Computed values

According to DFT (r2SCAN), CaMgAgGe2 in I-4m2 has an interband ε2 at 3 eV of 11 and an interband ε2 at 5 eV of 8.3.

At the DFT (r2SCAN) level, Ti4Nb4Zn in I4/mmm shows an interband ε2 at 3 eV of 17 and an interband ε2 at 5 eV of 9.9.

At the DFT (r2SCAN) level, LaCuH4 in P21/m shows an interband ε2 at 3 eV of 6.4 and an interband ε2 at 5 eV of 3.6.

At the DFT (r2SCAN) level, Sc6PdIn2 in P-62m shows an interband ε2 at 3 eV of 10 and an interband ε2 at 5 eV of 6.6.

According to DFT (r2SCAN), BiPtTeO6 in P-31c has an interband ε2 at 0.5 eV of 10, an interband ε2 at 0.75 eV of 13, an interband ε2 at 1 eV of 7.1, an interband ε2 at 1.25 eV of 4.3, an interband ε2 at 1.5 eV of 0.58 and an interband ε2 at 2 eV of 0.06.

According to DFT (r2SCAN), Cs2AgPbF6 in Fm-3m has an interband ε2 at 0.5 eV of 0.02, an interband ε2 at 0.75 eV of 1.7, an interband ε2 at 1 eV of 9.0, an interband ε2 at 1.25 eV of 4.6, an interband ε2 at 1.5 eV of 0.02 and an interband ε2 at 2 eV of 0.07.

According to DFT (r2SCAN), Sr2ZnPtO6 in I4/m has an interband ε2 at 0.5 eV of 5.5, an interband ε2 at 0.75 eV of 7.9, an interband ε2 at 1 eV of 6.5, an interband ε2 at 1.25 eV of 4.2, an interband ε2 at 1.5 eV of 4.7 and an interband ε2 at 2 eV of 2.2.

At the DFT (r2SCAN) level, LaAg5Se4 in Immm shows an interband ε2 at 0.5 eV of 2.3, an interband ε2 at 0.75 eV of 2.5, an interband ε2 at 1 eV of 2.7, an interband ε2 at 1.25 eV of 2.8, an interband ε2 at 1.5 eV of 2.9 and an interband ε2 at 2 eV of 3.2.